Simulation summary

HSE06 (partly with r2SCAN force constants) + T-matrix and Boltzmann transport gives the titanium interstitial in 4H-SiC (polytype 4H, +2 charge state, 2 unpaired electrons, without free-carrier scattering, defect density 1×10^20 cm^-3, averaged over all directions) (remark: the same calculation in r2SCAN missed its lab check on dopants that give free carriers; the defect's scattering is probably a little low; leaves out scattering by the defect's spin or reorientation; from a small supercell, whose images affect the defect strongly) a κ_lat at 300 K with defect-induced IFC changes alone (defect mass set to zero) of 301 W/(m K). r2SCAN + T-matrix and Boltzmann transport predicts that potassium substituting for indium in cubic InP in F-43m, no. 216 (defect charge -2, K in a relaxed off-site position, scattering by free carriers excluded, 1e20 defects per cm³) (remark: this method missed its lab check on dopants that give free carriers; the defect's scattering is probably a little low) has a LTC at 300 K with a 20 nm boundary MFP of 3.19 W/(m K), a LTC at 300 K with a 100 nm boundary MFP of 5.73 W/(m K) and a LTC at 300 K with a 1000 nm boundary MFP of 9.06 W/(m K). r2SCAN + T-matrix and Boltzmann transport predicts that the oxygen monovacancy (V_O) in GaInZnO4 in R3m, no. 160 (ordered crystal model, O site in a 1 Zn/3 In coordination shell, defect charge q = +2, N_def = 1×10^20 cm^-3, phonon-electron scattering omitted) (remark: this method missed its lab check on dopants that give free carriers; the defect's scattering is probably a little low; the real, disordered material conducts heat much less well; a lower structure may have been missed; this charge state may not be the stable one) has a c-axis lattice thermal conductivity κL at 300 K of 14.7 W/(m K). r2SCAN + T-matrix and Boltzmann transport predicts that zirconium substituting for aluminum in wurtzite AlN (q = -1, S = 2/2, without phonon–carrier scattering, orientational average) (remark: this method missed its lab check on dopants that give free carriers; the defect's scattering is probably a little low; leaves out scattering by the defect's spin or reorientation) has a lattice thermal conductivity at 300 K for a defect concentration of 1 × 10¹⁷ cm⁻³ of 342 W/(m K), a phonon thermal conductivity at 300 K and a defect density of 1 × 10¹⁸ cm⁻³ of 325 W/(m K), a κL at 300 K with 1 × 10¹⁹ defects/cm³ of 247 W/(m K), a lattice heat conductivity for 1 × 10²⁰ defects per cubic centimetre at 300 K of 115 W/(m K) and a phonon thermal conductivity at 300 K and a defect density of 1 × 10²¹ cm⁻³ of 36.3 W/(m K). r2SCAN + T-matrix and Boltzmann transport gives K on Si's site in diamond cubic Si in Fd-3m (neutral, 1 unpaired electron, K relaxed off the site, 1e20 defects/cm³) (remark: this method missed its lab check; leaves out scattering by the defect's spin or reorientation; rough, as an atom is too loosely held to be harmonic) a LTC at 300 K with the defect modelled solely by its mass difference ΔM of 154 W/(m K) and a lattice thermal conductivity at 300 K with defect scattering from force-constant changes only of 54.0 W/(m K). PBEsol (partly with r2SCAN force constants) + T-matrix and Boltzmann transport gives the sodium interstitial in bixbyite In2O3 (+1 charge state, 1 × 10²⁰ defects per cm³, excluding phonon scattering by free carriers) (remark: the same calculation in r2SCAN missed its lab check on dopants that give free carriers; the defect's scattering is probably a little low) a LTC at 300 K with a 20 nm boundary MFP of 3.32 W/(m K), a LTC at 300 K with a 100 nm boundary MFP of 5.49 W/(m K) and a LTC at 300 K with a 1000 nm boundary MFP of 9.26 W/(m K). HSE06 (partly with r2SCAN force constants) + T-matrix and Boltzmann transport gives bismuth substituting for silicon in β-Si3N4 in P63/m, no. 176 (q = -1, Bi relaxed off-site to a vacancy–interstitial-like geometry, no electron–phonon scattering, defect density 1e20 cm⁻³, isotropic average) (remark: the same calculation in r2SCAN missed its lab check on dopants that give free carriers; the defect's scattering is probably a little low; this method makes the pure crystal's conductivity far too high) a lattice thermal conductivity at 300 K with defect scattering from force-constant changes only of 87.5 W/(m K). PBEsol (partly with r2SCAN force constants) + T-matrix and Boltzmann transport predicts that silicon substituting for zinc in ZnTe in F-43m, no. 216 (uncharged, Si shifted off its lattice site, akin to an interstitial next to a vacancy, 1E20 defects per cm³) (remark: the same calculation in r2SCAN missed its lab check) has a LTC at 300 K with the defect modelled solely by its mass difference ΔM of 20.6 W/(m K) and a lattice thermal conductivity at 300 K with defect scattering from force-constant changes only of 10.3 W/(m K).